Simulation summary

Formula  Symmetry  Method  Result
BeInCl3  C2/m  r2SCAN+rVV10  energy of formation -1.4 eV/atom
Rb2Ca2US6  C2/m  r2SCAN+rVV10 shifted to the HSE06 gap  calculated onset above band gap 0.40 eV; onset of direct absorption at 10 per μm 3.01 eV; direct absorption at 589 nm 0.00 per μm; efficiency of an ideal solar cell 0.5 μm thick by direct absorption 7.2 %
CsKGeSe3  C2/m  r2SCAN+rVV10  nearest neighbours (Ge–Se) 2.29 Å; nearest neighbours (K–Se) 3.25 Å; nearest neighbours (Cs–Se) 3.57 Å
ScVRh2Sb2  Pmn2_1  r²SCAN  quadrupole coupling size (V) 1.50 MHz; highest NQR line (V) 0.321 MHz